Calculated properties

At the r2SCAN meta-GGA level, Ta3SiTe6 in No. 62 shows a shear modulus of 20 GPa and a Young's modulus of 50 GPa.